According to HSE06 + transition-state theory with a kT/h prefactor, a threefold-coordinated Si atom with one dangling bond and three Si neighbours, near the interface between HfO2 and Si(001) (0.7 Å into the Si from interface 2, the lower (001) face of Si against HfO2, total charge 0, reaction: Si-H → bare Si + H on a nearby anion) (remark: one path at one site in one model; the atom ends bonded to another, not bare; this method missed its lab check) has a log10 of the reverse-reaction rate per second with zero-point vibrational energy correction, 125 °C of 2.8 and a log10 of the reverse-reaction rate per second with zero-point vibrational energy correction, 400 °C of 7.2.
At the LC-ωPBE + transition-state theory with a kT/h prefactor level, model 3 of the (Si2O)≡Si• dangling bond near the Si(001)/SiO2 interface (0.7 Å into the Si from interface 2, total charge 0, reaction: Si• + H2O → Si-OH + H) (remark: one path at one site in one model; the bonds that change differ from those named; the released atom ends up bonded, not free; only one step of a longer route, starting from an intermediate; not checked against measurements) shows a log10 of the reverse-reaction rate per second with zero-point vibrational energy correction, 125 °C of 0.1 and a log10 of the reverse-reaction rate per second with zero-point vibrational energy correction, 400 °C of 5.6.
According to HSE06 + transition-state theory with a kT/h prefactor, a germanium dangling bond back-bonded to three oxygen atoms near the interface of GeO2 with Ge(001) (3.7 Å into the amorphous GeO2 from interface 2, total charge 0, reaction: Ge-H + NH3 → Ge-NH2 + H2) (remark: one path at one site in one model; the bonds that change differ from those named; the products have a lower arrangement; not checked against measurements) has a log10 of the reverse-reaction rate per second with zero-point vibrational energy correction, 125 °C of -0.9 and a log10 of the reverse-reaction rate per second with zero-point vibrational energy correction, 400 °C of 5.0.
At the r²SCAN+rVV10 + transition-state theory with a kT/h prefactor level, a Si DB backed by three O atoms near the Si0.5Ge0.5(001)/SiO2 interface, Si0.5Ge0.5 strained to Si (3.6 Å into the amorphous SiO2 from interface 2, total charge 0, reaction: Si-H + NH3 → Si-NH2 + H2) (remark: one path at one site in one model; the products have a lower arrangement; not checked against measurements) shows a log10 of the reverse-reaction rate per second with zero-point vibrational energy correction, 125 °C of -8.3 and a log10 of the reverse-reaction rate per second with zero-point vibrational energy correction, 400 °C of 0.6.
At the HSE06 + transition-state theory with a kT/h prefactor level, a carbon dangling bond (C on a top-layer Si site, with three C neighbors) near the interface between SiO2 and the polar faces of 4H-SiC (model 4) (0.9 Å into the 4H-SiC from interface 1, the Si face, (0001), of 4H-SiC against SiO2, total charge -1, reaction: C-H → bare C + H in a nearby bond) (remark: one path at one site in one model; the bonds that change differ from those named; the products have a lower arrangement; this method missed its lab check) shows a log10 of the reverse-reaction rate per second with zero-point vibrational energy correction, 125 °C of -3.0 and a log10 of the reverse-reaction rate per second with zero-point vibrational energy correction, 400 °C of 3.8.